DFT results

Compound; Symmetry; Theory; Result
GaIn2Sr3Ba3; P-62m, no. 189; r²SCAN; volume 42.0 Å³ per atom
FrCeAuS3; Cmcm; r2SCAN + spin-orbit coupling; "magnitude of the valence-band spin splitting 0.00 meV; valence-band spin-splitting strength α_v 0.00 eV Å; spin splitting of the conduction band 0.00 meV; linear spin-splitting coefficient of the conduction band 0.00 eV Å"
PuHgRbCl6; P-31c, no. 163; r2SCAN+U; "shortest Hg–Cl distance 2.69 Å; shortest Pu–Cl distance 2.74 Å; shortest Rb–Cl distance 3.31 Å"
ZrHfMg2N4; P2/m, no. 10; r²SCAN; electron effective mass m* 0.39 m₀
C8H8OS; P21/c; r2SCAN+rVV10; "mean Bader charge on carbon atoms 0.05 e; mean Bader charge on hydrogen atoms 0.08 e; mean Bader charge on oxygen atoms -1.21 e; mean Bader charge on sulfur atoms 0.18 e"
Rb2KAu3As2; R-3m; r2SCAN+rVV10; "average QTAIM atomic volume of Rb 26.6 Å^3; average QTAIM atomic volume of K 25.0 Å^3; average QTAIM atomic volume of Au 28.1 Å^3; average QTAIM atomic volume of As 33.8 Å^3"
SrPtP2; P2/m; r²SCAN; "bare conduction-electron plasma energy E_p 1.95 eV; lowest principal unscreened plasma frequency 1.22 eV; lowest plasmon energy 15.77 eV; interband threshold energy E_ib 0.70 eV; total solar absorptance of an opaque surface 62 %; visible light transmission (VLT) through a 10 nm film 33 %"
Mg5Zn; Amm2; r²SCAN; "absorption cross section per unit volume of a small sphere in water from 400 to 700 nm 4.2 μm²/μm³; absorption cross section per unit volume of a small sphere in water from 700 to 1350 nm 1.1 μm²/μm³"
Pb7Sr2O16; R-3, no. 148; r²SCAN; "shortest Pb–O distance 2.13 Å; shortest Sr–O distance 2.61 Å"
ZrScS; P4/nmm, no. 129; r²SCAN; total magnetic moment per atom 0.12 μB per atom
Cs2K2BeAs2; R-3m; r2SCAN+rVV10; "electron effective mass in the ab plane 0.40 m₀; effective electron mass in the c direction 0.30 m₀"
Ag3KTe2; C2/m, no. 12; r2SCAN+rVV10; "principal component of the electric field gradient at the potassium site 0.52 ×10²¹ V/m²; EFG asymmetry parameter η at the K site 1; magnitude of C_Q(K) 0.759 MHz; highest nuclear quadrupole resonance frequency of potassium 0.438 MHz"
IrCaB; Cmce, no. 64; r²SCAN; computed bandgap energy 0.00 eV
ZnSc2; Cmcm, no. 63; r²SCAN; "occupation n_3d per Sc atom 2.0; DOS-weighted average of E − E_F over occupied Sc 3d states -1.09 eV; occupation n_3d per Zn atom 9.9; DOS-weighted average of E − E_F over occupied Zn 3d states -7.17 eV"
K2Tl2Te2S; C2/m; r2SCAN+rVV10; "CIE 1976 lightness 65; color coordinate a* 16; colour coordinate b* 14; CIELAB chroma 21"
KCuPO4; P21; r2SCAN+U; "maximum spin moment within an atomic sphere 0.73 Bohr magnetons; energy of the most stable non-altermagnetic spin configuration with respect to the most stable altermagnetic one -1.0 meV per magnetic atom"
Pd14MnSc; P4/mmm, no. 123; r²SCAN; total magnetic moment per atom 0.40 μB per atom
Ir2SrSi2; Fddd, no. 70; HSE; computed bandgap energy 0.00 eV
RhNb2Te6; C2/m, no. 12; r2SCAN+rVV10; electronic DOS at the Fermi energy 0.46 per eV per atom
LiBrO4·H2O; C2/c; r2SCAN shifted to the HSE06 gap; "absorption threshold for vertical transitions at α = 1 μm⁻¹ 6.11 eV; computed offset of the absorption onset above the band gap 0.45 eV; absorption threshold for vertical transitions at α = 10 μm⁻¹ 6.49 eV; direct contribution to the absorption coefficient at 589 nm 0.00 per μm; ideal solar cell efficiency η (thickness L = 0.5 μm, direct absorption) 0.0 %"
SnIn2Ag9; P4/mmm, no. 123; r²SCAN; "elastic modulus c11 106 GPa; elastic modulus c12 83.1 GPa; elastic modulus c13 82.4 GPa; elastic modulus c33 107 GPa; elastic modulus c44 35.5 GPa; elastic modulus c66 38.2 GPa"
Na2Cd(SO4)2; C2/c; r2SCAN shifted to the HSE06 gap; "refractive index (589 nm, 3° from c) 1.60; refractive index at 589 nm nearly parallel to a* 1.62; refractive index at 589 nm for light polarized along b 1.62"
RbBiIn2Br6; R3; HSE; "computed E_g^dir 3.14 eV; bandgap calculated with spin–orbit coupling (SOC) 2.37 eV; computed smallest direct gap including spin–orbit coupling (SOC) 2.44 eV"
Sn2PdLa; P21/m, no. 11; r²SCAN; volume 25.4 Å³ per atom